First-principles data

- ordered TiTe0.5Se2.5 [Pm]: r2SCAN (remark: doubtful: it includes the strain energy of another functional's geometry) mixing enthalpy with respect to P21/m TiSe3 and P21/m TiTe3 0.319 meV atom⁻¹